Simulation summary

Task: estimate the r2SCAN+U result for Tl2InVF6 (P-1, No. 2).
Answer: number of electrons in occupied 5p states per In atom 0.5, DOS-weighted average of E − E_VBM over occupied In 5p states -5.29 eV, number of electrons in occupied 3d states per V atom 3.0, DOS-weighted average of E − E_VBM over occupied V 3d states -2.28 eV, number of electrons in occupied 2p states per F atom 5.6 and DOS-weighted average of E − E_VBM over occupied F 2p states -4.76 eV

Q: What does r²SCAN give for FeCo2Pt (I4/mmm, No. 139)?
A: The number of electrons in occupied 3d states per Fe atom is 6.6, the centroid of the occupied Fe 3d PDOS (E_F = 0) is -3.11 eV, the number of electrons in occupied 3d states per Co atom is 7.7, the centroid of the occupied Co 3d PDOS (E_F = 0) is -2.72 eV, the number of electrons in occupied 5d states per Pt atom is 9.0 and the centroid of the occupied Pt 5d PDOS (E_F = 0) is -4.18 eV.

Task: estimate the r2SCAN+rVV10 result for Tl3BrCl2 (Immm).
Answer: number of electrons in occupied 6s states per Tl atom 1.9, DOS-weighted average of E − E_VBM over occupied Tl 6s states -3.78 eV, number of electrons in occupied 6p states per Tl atom 0.8, number of electrons in occupied 4p states per Br atom 5.3, DOS-weighted average of E − E_VBM over occupied Br 4p states -2.03 eV and number of electrons in occupied 3p states per Cl atom 5.4

Task: estimate the r²SCAN result for CaLaAg4 (Imm2).
Answer: number of electrons in occupied 5d states per La atom 2.4, centroid of the occupied La 5d PDOS (E_F = 0) -2.12 eV, number of electrons in occupied 4f states per La atom 0.1, centroid of the occupied La 4f PDOS (E_F = 0) -1.96 eV, number of electrons in occupied 4d states per Ag atom 9.8 and centroid of the occupied Ag 4d PDOS (E_F = 0) -5.09 eV